Simulation summary

HSE06 on r2SCAN geometries predicts that an O atom (bonded to 1 In, 1 Ga and 1 Zn; 2.74 Å from the defect) at an O vacancy (charge 0; the missing O was bonded to 1 In, 1 Ga and 2 Zn; nearest metals Ga at 1.6 Å, Zn at 1.8 Å, In at 2.2 Å, Zn at 2.6 Å and Ga at 3.5 Å) in amorphous InGaZnO4 of low density (5.53 g/cm³) (remark: such values missed their lab check; a learned potential made the glass; the sign means little, as η is near 1) has a C_Q(¹⁷O) of 4.54 MHz.